## nickel monotelluride (NiTe) in R3m, rhombohedral
DFT (r2SCAN) results
enthalpy of formation: -0.16 eV per atom
experiment: NiTe (P63/mmc): formation enthalpy = -39 kJ/mol (298 K)

## ZnBeS2 in Cm
hybrid DFT (HSE06) results
enthalpy of formation: -1.05 eV per atom

## Ra2SrMoO6 in R-3
r2SCAN+U results
enthalpy of formation: -2.79 eV per atom

## Fe17O25 in C2/m, monoclinic
r2SCAN+U results
enthalpy of formation: -1.63 eV per atom

## LiGaO2 in Pna21
hybrid DFT (HSE06) results
enthalpy of formation: -2.11 eV per atom

## AgSe in F-43m, cubic
DFT (r2SCAN) results
enthalpy of formation: 0.08 eV per atom

## KNaNi2O4 in P1, triclinic
r2SCAN+U results
enthalpy of formation: -1.26 eV per atom

## Ga4GeSb2Se in I-42m, tetragonal
r2SCAN+rVV10 results
enthalpy of formation: -0.25 eV per atom

## MgAl3As3Te in Pmn21
DFT (r2SCAN) results
enthalpy of formation: -0.65 eV per atom

## Sc4C3 in I-43d, cubic
hybrid DFT (HSE06) results
enthalpy of formation: -0.59 eV per atom

## V3GeC2 in P6_3/mmc, hexagonal
DFT (r2SCAN) results
enthalpy of formation: -0.54 eV per atom

## CuZn2GaS4 in I-42m, tetragonal
DFT (r2SCAN) results
enthalpy of formation: -0.85 eV per atom

## Ag3BO3-I in R32
hybrid DFT (HSE06) results
enthalpy of formation: -0.88 eV per atom

## Cu6GeAs in Fm-3m, cubic
DFT (LDA) results
enthalpy of formation: 0.02 eV per atom

## BNH in Cm
r2SCAN+rVV10 results
enthalpy of formation: -0.84 eV per atom

## ScBr2F in Immm, orthorhombic
vdW-DF-cx results
enthalpy of formation: -2.50 eV per atom